DFT results

compound & symmetry & system & method & result \\
\hline
TiTa₄Mo & No. 12 & -0.75% uniaxial deformation along [100] & r²SCAN & density of states within about 0.2 eV of the Fermi level 1.219 states/eV per atom; energy relative to the unstrained cell 0.546 meV/atom; uniaxial stress, positive in tension -1.335 GPa \\
BAl6N6As & R3m & - & r²SCAN+SOC & density of states within about 0.4 eV of the Fermi level 0.059 states/eV per atom \\
LiLa₂CuO₂S₂ & No. 115 & - & r²SCAN & lattice constant a 3.999 Å; lattice constant c 8.561 Å; density 5.392 g/cm³; mean distance to the nearest neighbour 2.385 Å \\
Co₅Pt & No. 65 & - & EAM (force field) & shear modulus (Hill average) 54.89 GPa; Young's modulus (Hill average) 149.7 GPa; Poisson's ratio (Hill average) 0.363; longitudinal speed of sound in a polycrystal 4.676 km/s; transverse speed of sound in a polycrystal 2.168 km/s; elastic Debye temperature 321.1 K \\
Na₂HgCl₄ & No. 65 & - & GGA-PBEsol & mean electron effective mass 0.51 electron masses \\
Ca₃As₂P & No. 189 & -1.5% uniaxial deformation along [0001] & r²SCAN & mean transverse strain 0.270 % \\
ZrSnPtS₆ & No. 8 & - & HSE06+D3(BJ) & formation energy -0.97 eV per atom \\
Ga₃SbNAs₃ & No. 25 & - & HSE & volume 21.5 Å³ per atom \\
PbCd₃Se₂Te₂ & No. 38 & - & GGA-PBEsol & hole mass (harmonic mean over directions) 0.592 m_e; shear modulus (Hill average) 12.92 GPa; Young's modulus (Hill average) 34.93 GPa; Poisson's ratio (Hill average) 0.351; longitudinal speed of sound in a polycrystal 2.991 km/s \\
Hf₂PbC & No. 194 & biaxial ε∥ = -0.75%, (0001) plane & N12 & volume 17.2 Å³ per atom \\
Ta₄W₃ & No. 139 & - & HSE & lowest optical phonon at the zone centre (negative if imaginary) 40.39 cm⁻¹ \\
Ag2CuRu & P4mm & - & HSE & formation energy 0.38 eV per atom \\
In₅B₂NSb₆ & No. 160 & - & HSE12+SOC & calculated band gap 0.00 eV \\
Cd5Cu & P4/mmm & - & LAK & density of states within about 0.2 eV of the Fermi level 0.346 states/eV per atom \\
VRuAgZn & No. 216 & keeping the VRuRhZn lattice & WC & net magnetic moment 0.19 μB per atom \\
TaV4CN4 & P3m1 & - & AM05 & density of states within about 0.2 eV of the Fermi level 0.430 states/eV per atom \\